Computed values

Within DFT (PBEsol), MoZn2 (space group R-3m) is found to have a basal-plane ρλ of 7.993 10⁻¹⁶ Ω m² and a bulk resistivity × MFP, c direction of 16.38 10⁻¹⁶ Ω m².